Computed values

Compound  Method  ΔH_f [eV per atom]  observed
rock-salt GeSe  DFT-r2SCAN  -0.14  GeSe (Pnma): formation enthalpy = -50.3 kJ/mol (298.15 K, fluorine combustion calorimetry)